Calculated properties

| formula | case | theory | remark | quadrupole coupling C_Q of ¹⁷O [MHz] | field-gradient asymmetry η |
|---|---|---|---|---|---|
| low-density a-InGaZnO4 model with ρ = 5.24 g·cm⁻³ | O atom (bonded to 3 In and 1 Ga at 1.84 to 2.34 Å), defect-free, quenched sample 8 | DFT (r2SCAN) | such values missed their lab check; a learned potential made the glass | -2.22 | 0.89 |